{"formula": "atomic Ti adsorbed on Si-terminated C54-TiSi2(111) precovered with 2.2 Ti(Cp) per nm²", "case": "lateral cell area: 1.82 nm²", "xc": "rev-vdW-DF2", "remark": "this method missed its lab check on clean surfaces; the program warned about an electronic state", "formation energy (against Ti(s)) [eV]": 0.11}
{"formula": "C1 Ta1", "sg": "Fm-3m", "case": "γ-line for a rigid shift of 1/2[1-10] on the (110) plane, 3% tensile strain normal to the plane, including the work done against the constant normal stress", "xc": "LDA on r2SCAN geometries", "remark": "not checked against measurements", "unstable stacking fault energy (relaxed only along the normal) [mJ/m²]": 1115}